First-principles data

crystal; symmetry; method; share of the lattice thermal conductivity that is tunnelling between modes at 300 K by the Boltzmann equation in r2SCAN [%]; ratio of the best direction's lattice thermal conductivity to the worst's at 300 K by the Boltzmann equation in r2SCAN; lattice thermal conductivity in its worst direction at 300 K by the Boltzmann equation in r2SCAN [W/(m K)]; mean width of the phonons, as a share of their frequency, at 300 K by the Boltzmann equation in r2SCAN [%]; mean lattice thermal conductivity at 300 K by the Boltzmann equation in r2SCAN [W/(m K)]; mean lattice thermal conductivity in r2SCAN at 300 K in grains of 20 nm [W/(m K)]
gallium aluminum oxide Ga3AlO6; P-1, #2; Boltzmann equation in r2SCAN; 3.00; 1.32; 13.27; 1.10; 15.75; 4.45